Simulation summary

compound  system  functional  remark  result
tetragonal (P42/nmc) ZrO2 with Al on 6.25% of the cation sites and compensating vacancies on 1.56% of the O sites  clamped to the polar phase's (001) plane at -2% biaxial strain, in its own lowest orientation, one quasi-random Zr30Al2O63 cell  r2SCAN+rVV10  -  effective number of nearest neighbors of Al 4.0; average length of bonds to Al 1.818 Å; effective number of nearest neighbors of Zr 6.7; average length of bonds to Zr 2.138 Å; effective number of nearest neighbors of O 3.2; average length of bonds to O 2.111 Å
Nb(110) with one Nb atom 4.6 Å below the surface replaced by Cu  -  rev-vdW-DF2  -  height h of Cu above the top atoms of the bare surface -4.59 Å; deviation of the copper atom from the regular lattice position 0.01 Å; shortest Cu–Nb distance 2.82 Å; atoms-in-molecules (AIM) charge of copper -0.75 e; max. host atom displacement 0.08 Å
gas-phase dissociative electron attachment e⁻ + SiEt2Cl2 → SiEtCl2 + C2H5⁻  -  B2GP-PLYP-D3(BJ)//ωB97X-D3(BJ)  not checked against measurements  0 K thermochemical threshold energy 4.07 eV
bare W(110)  Mo(C6H6)2 adsorbed on a full inhibitor layer of bis(dimethylamino)dimethylsilane (bound by SiMe2(NMe2)2 → SiC4H12N* + C2H6N*; 1.3 per nm²), less one molecule per cell,, 1.48 nm² cell, gas at 10 Pa  transition-state theory on optB88-vdW//r2SCAN+rVV10  not checked against measurements; a structure isn't fully relaxed; with estimated vibrations  log10 of the fractional coverage of physisorbed or chemisorbed intact molecules in equilibrium with the gas at 250 °C, not counting reactions 0.0
H3PO4-assisted hydrolysis of the Si–N bond of Si(OH)2-NH in the Si(OH)2NH(SiH2NH)3 ring (a silicon nitride cluster model) in aqueous solution  3 extra explicit H2O, [etchant] = 1 M, associative pathway  PBE0-D3(BJ)/SMD//B3LYP-D4  this method missed its lab check  G(reactant complex) − G(separated reactants) at 25 °C 15.2 kJ mol⁻¹; ΔG‡(TS1) vs. separated reactants (Si–O formation, 25 °C) 48.8 kJ mol⁻¹; Gibbs free energy of the first intermediate (adduct) relative to the separated reactants at 25 °C 34.6 kJ mol⁻¹; ΔG‡(TS2, H transfer) measured from the separated reactants at 25 °C 48.9 kJ mol⁻¹; Gibbs free energy of the second intermediate (adduct) relative to the separated reactants at 25 °C 34.0 kJ mol⁻¹; ΔG(TS3, Si–N cleavage) vs. separated reactants at 25 °C 41.5 kJ mol⁻¹
β-Si3N4(0001) with a NH2 coverage of 6.0 nm⁻² and a NH coverage of 6.0 nm⁻²  etch step (*N)2(*NH)SiF + ClF3(g) → (*N)2SiF2 + *NH(ClF2) (ClF3 breaking the Si-N back bond (to *NH)), simulation cell with a 1.50 nm² cross-section parallel to the surface  ωB97M-V//r2SCAN+rVV10  not checked against measurements  energy of reaction, separated reactants to product 1.45 eV
polar orthorhombic (Pca21) ZrO2 with Ga on 6.25% of the cation sites and F on 3.12% of the anion sites  stress-free, one quasi-random Zr30Ga2O62F2 cell, single domain, axis 1 the long one and 3 along the polarization as counted from fluorite  LDA  not checked against measurements  elastic tensor component C11 360 GPa; elastic tensor component C22 380 GPa; elastic tensor component C33 381 GPa; elastic tensor component C23 132 GPa; elastic tensor component C13 117 GPa; elastic tensor component C12 143 GPa
MoH2Cp2 adsorbed on Si-terminated Mo3Si(110)  -  rev-vdW-DF2  this method missed its lab check on binding energies  harmonic ΔG_ads at 200 °C, 10 Pa -0.12 eV; harmonic ΔG_ads at 300 °C, 10 Pa 0.17 eV; harmonic ΔG_ads at 400 °C, 10 Pa 0.45 eV
aqueous [HfF5(OH)]²⁻  octahedral, singlet  ωB97M-V/SMD//B3LYP-D4 with no outer waters  -  IAO-derived charge on the hafnium atom 1.81 e; mean IAO partial charge on the F ligands -0.65 e; sum of IAO atomic charges over the OH ligand -0.58 e; partial charge on the most positive H atom from intrinsic atomic orbital analysis 0.383 e
2H-tungsten diselenide  interstitial hydrogen atom, 2H polytype, at the measured lattice, charge +1, D3h symmetry, local vibrational mode: the highest of 2, 2-fold degenerate  HSE06  -  ν_harm 1370 cm⁻¹
Mo(110) (clean surface)  inhibitor layer of trimethylamine (bound by NMe3 → C3H8N* + ½ H2), supercell area 1.54 nm², surface density 0.7 molecules per nm²  r2SCAN+rVV10  its electronic state is in doubt  Φ 4.03 eV
scandium trialuminide (Al3Sc)  (223) slab, L12 structure, unreconstructed, vicinal to (111), second lowest-energy edge termination in PBEsol at midway chemical potentials, whose least coordinated atom is Al with 7 neighbours, with 0.33 fewer Sc atoms per period than the crystal and its terraces would have  PBEsol  not checked against measurements  surface energy σ (chemical potentials midway between the pure elements' limits) 1.58 J/m2
the gas-phase dissociative electron attachment e⁻ + WH3 → WH2⁻ + H  -  r2SCAN-D4//ωB97X-D3(BJ)  not checked against measurements  0 K thermochemical threshold energy 2.17 eV
OH-terminated amorphous Al2O3 (7.2 OH nm⁻²)  (dimethylamino)dimethyl(3,3,3-trifluoropropyl)silane adsorbed, cell footprint 1.11 nm²  ωB97M-V//r2SCAN+rVV10  not checked against measurements; one patch of a glass that a learned potential made; the slab has a lower form  energy change on adsorption of the intact molecule (negative if bound) -1.59 eV
amorphous SiO2  reaction Si-O + HBr → Si-Br + H-O of one molecule with one Si-O bond, at one 1.64 Å bond picked for a low transition state, with the attacked Si bonded to 4 O, and the leaving O to 2 Si at an angle of 128° to the bond, in the product  r2SCAN+rVV10  a learned potential made the glass  Si(attacked)–O(leaving) distance 2.96 Å; separation between the Si under attack and the incoming molecule's Br 2.24 Å; d(Br_molecule–H_transferred) 2.66 Å; r(leaving O···transferred H) 0.96 Å
a-HfO2 surface after ligand exchange of 6.7 OH/nm² by Cl, starting from 6.7 OH/nm²  reaction OH(surface) + 1/2 Cl2(g) → Cl(surface) + 1/2 O2(g) + 1/2 H2(g), simulation cell with a 1.20 nm² cross-section parallel to the surface  rev-vdW-DF2//r2SCAN+rVV10  not checked against measurements; a rebuilt layer, which a real surface needn't reach; one patch of a glass that a learned potential made  mean reaction energy between zero coverage and this coverage 1.49 eV
the gas-phase dissociative electron attachment e⁻ + MoF2Cl2 → MoFCl2⁻ + F  -  r2SCAN-D4//ωB97X-D3(BJ)  not checked against measurements  0 K thermochemical threshold energy 2.84 eV
wz-AlN with a cation-site Er concentration of 25%  zero pressure, one Al36Er12N48 SQS  LDA  -  static dielectric tensor component ε11 = ε22 at constant strain (3 ∥ c) 9.73; static dielectric constant along c at fixed strain 12.41
silicon (Si)  cobalt–aluminum complex (Co_i–Al_Si), charge 0, spin 1, about C3v symmetry, nucleus: Co with 1 Al at 2.42 Å and 9 Si at 2.47 to 2.77 Å, part of the defect and with the most spin  HSE06  transition-metal guests' couplings missed their lab check; the orbital term is left out, and may be large  ⁵⁹Co HFC principal value Aii of least magnitude -115 MHz; intermediate-magnitude principal value of the ⁵⁹Co hyperfine tensor -134 MHz; largest-magnitude principal value of the ⁵⁹Co hyperfine tensor -134 MHz; cobalt-59 Fermi contact coupling due to core polarisation -228 MHz
Zn substituting for Co at the Σ11 (113)[1-10] symmetric tilt grain boundary in fluorite CoSi2  substituting on the most open Co site, one solute atom per 0.94 nm²  r²SCAN  not checked against measurements  E_seg vs. substitutional solute in bulk CoSi2 (E_seg < 0: segregation favored) -0.22 eV
β-gallium(III) oxide  titanium–carbon complex (Ti_Ga–C_O), lowest formation energy configuration for each q  HSE06  its two charges lie on unlike sites or axes; not checked against measurements  ε(+/-) − Ev 3.24 eV; d(ET − EV)/dp, +1/-1 level 12 meV/GPa; rate of change with pressure of EC − ET for the (+1/-1) level 34 meV/GPa
gas-phase dissociative ionization e⁻ + CdMe → Cd⁺ + CH3 + 2 e⁻  -  PBE0-D3(BJ)//ωB97X-D3(BJ)  not checked against measurements  0 K thermochemical threshold energy 9.23 eV
amorphous TiO2 with 4.1 OH per nm²  reaction O-H* + MoCl5 → O-MoCl4* + HCl at a full inhibitor layer of bis(dimethylamino)dimethylsilane (bound by SiMe2(NMe2)2 + H* → SiC4H12N* + C2H7N; 2.0 per nm²), 1.46 nm² cell  r2SCAN+rVV10  not checked against measurements; one patch of a glass that a learned potential made  ETS − E(separated reactants) -0.30 eV; shift of the transition-state energy by the inhibitor, inhibited less uninhibited surface, each at its best site 0.68 eV; energy change of reaction from isolated reactants to adsorbed products -0.90 eV; net reaction energy with reactants and products at infinite separation -0.58 eV
gaseous ZrCl4(py)  name: tetrachloro(pyridine)zirconium  ωB97X-D3(BJ)  -  zero-point energy 2.643 eV
aqueous cleavage of the Si-O bond of Si(OH)3-OH by acetic acid  3 extra explicit H2O, [etchant] = 1 M, associative pathway  LC-ωPBE-D3(BJ)/SMD//B3LYP-D4  this method missed its lab check  activation free energy at 25 °C (largest rise from the reactants or any earlier minimum) 68.1 kJ mol⁻¹; log10 of the Eyring rate constant per bond (s⁻¹) at 25 °C and 1 M etchant 0.9
Ir_2/MgO(100) (clean surface)  minimum-energy piled-up or vertical arrangement  r2SCAN+rVV10  -  closest Ir···Ir contact within the cluster 2.24 Å; d_min(O_surf) 2.01 Å; sum of the Bader charges of the cluster atoms -0.30 e; μ_spin(cluster), Hirshfeld 3.7 μB; adhesion energy of the cluster to the support, without cluster relaxation energy (positive = attractive) 2.48 eV
the reaction CH3N(CH)CH3* → N(CH3)2* + CH* on Al/Ni-terminated NiAl(110)  -  optB88-vdW//rev-vdW-DF2  not checked against measurements  ΔE_rxn (species adsorbed separately) -0.07 eV
pristine NiSi(010) in the Pnma setting with b as the smallest lattice parameter  C atom (in CH3; bonded to 3 H, and to Si of the surface) of reacted ZnMe2 (split into CH3Zn (on Ni and Si) and CH3 (on Si)), at a coverage of 0.89/nm²  PBEsol ΔSCF on r2SCAN+rVV10 geometries  its lab check passed, but had no case like this; the thin slab distorts; the surface is metastable, as it has a lower form; other products may be lower  C 1s XPS peak position on a Fermi-referenced binding-energy scale calibrated with one measured line 283.57 eV
AlN(000-1):H  reaction In(CH3)3(g) + H* → In(CH3)2* + CH4(g) (exchange with a surface group; the molecule's C atom bonds to the surface group's H atom, and the rest of the molecule stays on the surface) at a surface N atom, θ_H = 0.75 ML, cell area 1.00 nm²  r2SCAN+rVV10  not checked against measurements  activation energy from the adsorbed state 1.33 eV; saddle-point energy relative to the separated reactants -0.43 eV; reverse barrier from the adsorbed products 1.10 eV
amorphous HfO2 between TiN(001) electrodes with 5.2 more O per nm²  Al on Hf's site (3.1 Å into the amorphous HfO2 from the electrode's outer plane; nearest its centre are Al at 0.0 Å, O at 1.8 Å and O at 1.8 Å) in a stack  PBEsol on r2SCAN geometries  atoms' shifts narrowly missed their lab check; one small model of the interface; the stack has a lower, rebuilt form; includes a wider rearrangement of the stack  defect-induced initial-state O 1s binding-energy shift averaged over 2 atoms 1.8 Å from the defect center -0.29 eV; change in O 1s binding energy on introducing the defect (initial-state model, 2-atom average for the lower-valued of 2 kinds of site 1.9 Å from the defect centre) -0.12 eV; defect-induced ΔEB(O 1s) (initial state, one atom 1.9 Å from the defect center, higher of 2 distinct values there) 0.01 eV; initial-state Hf 4f binding energy shift due to the defect, for a single atom 3.1 Å from the defect centre 0.09 eV; initial-state Hf 4f binding energy shift due to the defect, for a single atom 3.2 Å from the defect centre 0.04 eV; initial-state Hf 4f binding energy shift due to the defect, for a single atom 3.3 Å from the defect centre -0.04 eV
reaction SiH2Br* → SiH2* + Br* on Si-terminated ZrSi2(021) (axes c < a < b)  -  r2SCAN+rVV10//rev-vdW-DF2  not checked against measurements  ΔE_rxn (species adsorbed separately) -0.80 eV
gas-phase reaction e + Ti(OH) → Ti⁺ + OH + 2e  -  ωB97M-V//ωB97X-D3(BJ)  not checked against measurements; unsure, as CCSD(T) disagrees; a ground state's spin is unsure  0 K thermochemical threshold energy 10.97 eV